bimolecular gas-phase exchange TiI₄ + GeH₄ → TiHI₃ + GeH₃I / r²SCAN-D4//ωB97X-D3(BJ) (remark: not checked against measurements) / activation enthalpy at 298 K relative to the separated reactants on the singlet surface: 126.4 kJ mol⁻¹
the gas-phase reaction MoH2Cp2 + SiCl(OSiH3)3 → MoHCp2Cl + SiH(OSiH3)3, second reactant: a molecular model of a chloride; surface modeled: silica / r²SCAN-D4//ωB97X-D3(BJ) (remark: not checked against measurements) / activation enthalpy at 298 K relative to the separated reactants on the singlet surface: 138.5 kJ mol⁻¹
the gas-phase oxidative addition IrCl(CO)3 + CH4 → IrH(CH3)Cl(CO)3 / CCSD(T)//ωB97X-D3(BJ) (remark: the same calculation in ωB97M-V missed its lab check on activation energies; its basis overbinds saddles with such heavy atoms, so the barrier is probably too low) / activation enthalpy at 298 K relative to the separated reactants on the singlet surface: 141.1 kJ mol⁻¹
the gas-phase ligand exchange B(CH3)3 + GeH4 → BH(CH3)2 + GeH3CH3 / PW6B95-D3(BJ)//ωB97X-D3(BJ) (remark: not checked against measurements) / activation enthalpy at 298 K relative to the separated reactants on the singlet surface: 132.3 kJ mol⁻¹